Simulation summary

## sodium palladium selenide (Na$_{2}$Pd$_{3}$Se$_{4}$) (Fddd)
r2SCAN results
orientationally averaged effective hole mass (harmonic average): 0.946 mₑ

## calcium vanadium oxide (CaV$_{2}$O$_{6}$) (C2/m), 6 GPa
r2SCAN results
orientationally averaged effective hole mass (harmonic average): 2.034 mₑ

## GeSi$_{2}$O$_{6}$ (C2), -0.8% uniaxial strain parallel to [001]
PW91 results
orientationally averaged effective hole mass (harmonic average): 3.342 mₑ
energy relative to the unstrained structure: 0.243 meV/atom
tension-positive uniaxial stress: -0.769 GPa

## cesium copper sulfide (CsCu$_{3}$S$_{2}$) (P$\bar{3}$m1), -4.5% axial strain along [1$\bar{1}$00] at fixed cross-section
WC results
orientationally averaged effective hole mass (harmonic average): 0.630 mₑ

## barium lead hafnium oxide (BaPbHf$_{2}$O$_{6}$) (Amm2)
PBE results
orientationally averaged effective hole mass (harmonic average): 1.618 mₑ

## tin selenide (SnSe$_{2}$), sheet
PBE results
orientationally averaged effective hole mass (harmonic average): 0.365 mₑ

## Sr2TiGeO6 (Fm-3m)
PBE results
remark: doubtful
orientationally averaged effective hole mass (harmonic average): 1.119 mₑ

## magnesium mercury sulfide (MgHgS$_{2}$) (R3m)
rev-vdW-DF2 results
remark: doubtful: the gap is so narrow that the bands may be inverted
orientationally averaged effective hole mass (harmonic average): 0.598 mₑ

## calcium strontium titanium oxide (CaSrTi$_{2}$O$_{6}$) (Pmm2), (001) in-plane biaxial strain of -1%
r2SCAN results
remark: doubtful
orientationally averaged effective hole mass (harmonic average): 1.272 mₑ

## zirconium tin nitride (Zr$_{3}$Sn$_{3}$N$_{8}$) (R3)
TASK results
remark: doubtful
orientationally averaged effective hole mass (harmonic average): 2.369 mₑ

## WMoS$_{3}$Te (P3m1), [1$\bar{1}$00]–[0001] shear strain: +0.75%
PBE+D3(BJ) results
orientationally averaged effective hole mass (harmonic average): 0.851 mₑ
energy relative to the unstrained structure: 0.070 meV/atom
shear component of the stress tensor: 0.177 GPa

## magnesium zinc oxide (MgZnO$_{2}$) (Cm)
BLYP results
remark: doubtful
orientationally averaged effective hole mass (harmonic average): 0.977 mₑ